{"compound": "Sr2CaZn3Sn4", "space_group": "C222, No. 21", "system": "La_Sr, 1/6 substitution", "method": "r2SCAN", "substitution energy [eV]": -0.3}
{"compound": "ordered Ta1.5Nb1.5Co2Cu", "space_group": "I4/mmm, No. 139", "method": "HSE06", "energy of formation [eV/atom]": 0.2}
{"compound": "Bi2AsTe", "space_group": "R-3m, No. 166", "system": "(10-10) face, slab thickness = 6.5 Å", "method": "HSE06", "calculated band gap [eV]": 0.0}
{"compound": "La4BBrCl4", "space_group": "C2/m, No. 12", "method": "PBEsol", "lowest optical phonon at the zone centre (negative if imaginary) [cm⁻¹]": 28.46}
{"compound": "Rh2Ge", "system": "(100) thin film, roughly 11 angstroms thick", "method": "PBEsol", "lattice constant a [Å]": 4.002, "lattice constant b [Å]": 7.575, "mean distance to the nearest neighbour [Å]": 2.473, "height between the outermost atoms [Å]": 10.08}
{"compound": "ordered W0.5Mo0.5Ru2Ir", "space_group": "Amm2, No. 38", "method": "PBEsol", "density of states within about 0.4 eV of the Fermi level [states/eV per atom]": 0.713}
{"compound": "Y4RhAl", "space_group": "F-43m, No. 216", "system": "Au_Rh, 1/4 substitution", "method": "HSE06", "substitution energy [eV]": 0.6}
{"compound": "MgRhZn", "space_group": "I4/mmm, No. 139", "system": "(001) face, slab thickness = 6.8 Å", "method": "PBEsol+DMFT", "largest lasting moment of a d shell in the paramagnet [μB]": 0.006, "largest instantaneous moment of a d shell [μB]": 0.912, "mass enhancement of the quasiparticles": 1.042}